r2SCAN predicts that the (101) LiGa2Al surface (space group P4/mmm, tetragonal) has a work function of 4.00 eV.
r2SCAN predicts that the (105) BaAl2Ge2 surface (space group I4/mmm, tetragonal) has a work function of 3.17 eV.